| compound | symmetry | system | method | result |
|---|---|---|---|---|
| iridium gallium germanide (Ir4Ga3Ge) | P4/mmm, #123 | - | r2SCAN | calculated energy gap 0.00 eV |
| GaAlP2 | P-4m2 | at 3 GPa | r2SCAN | unit-cell edge length a 3.824 Å; c lattice constant 5.400 Å; density ρ 3.336 g/cm³; mean nearest-neighbour distance 2.340 Å; shortest Ga nearest-neighbour distance 2.342 Å; maximum distance from Ga to its first-shell neighbors 2.342 Å |
| GaAlB2As4 | Amm2 | - | PBEsol | hole effective mass (harmonic mean over directions) 0.187 m_0; polycrystalline shear modulus in the Voigt-Reuss-Hill approximation 64.13 GPa; modulus of elasticity (Hill average) 157.3 GPa; Poisson's ratio (Voigt–Reuss–Hill average) 0.227; Vickers hardness (empirical model) 9.683 GPa |
| MgAu2SnSe3Te | Cm, #8 | - | PBEsol | cell volume per atom 27.5 A^3/atom |
| PbGe4C | P3m1, #156 | - | HSEsol | softest optical mode frequency at q = 0 (negative if unstable) 30.93 cm^-1 |
| V3Mn intermetallic | P4/mmm, #123 | - | HSE06 | elastic modulus C13 142.9 GPa; elastic modulus C33 355.9 GPa; elastic modulus C44 73.67 GPa; Poisson's ratio (Voigt–Reuss–Hill average) 0.330; aggregate compressional wave velocity V_P 7.080 km/s; polycrystalline shear wave velocity 3.570 km/s |
| niobium ruthenium silicide (NbRuSi) | P-6m2, #187 | +2% isotropic strain within the (10-10) plane | rev-vdW-DF2 | cell volume per atom 15.4 A^3/atom |
| YPt2Al intermetallic | P63/mmc, #194 | - | LAK | DOS near E_F (about ±0.2 eV) 0.493 states/eV per atom |